Calculated properties

orthorhombic Sr2BaCa3N2Sb2 in Fmmm was studied in HSE (remark: doubtful: it includes the strain energy of another functional's geometry), where its mixing energy relative to SrCa2NSb and SrBa2NSb in the P4/mmm structure equals 23.41 meV atom⁻¹.